formula & symmetry & theory & result \\
\hline
tetragonal CePaSi$_2$O$_8$ & No. 119 & r²SCAN & VBM offset between the two spin channels 3.22 eV; width of the fully spin-polarized energy window above the CBM 0.33 eV \\
monoclinic CePI & No. 12 & r2SCAN+rVV10 & convex hull distance ΔE$_{hull}$ 71 meV atom⁻¹; cohesive energy of the solid 4.57 eV per atom; mass density 5.02 g/cc; formation energy with SOC -1.445 eV per atom \\